Simulation summary

Formula, Space group, Theory, Mean atomic volume [Å^3/atom]
Ni2Cu7Sn3, No. 44, DFT-PBEsol, 13.4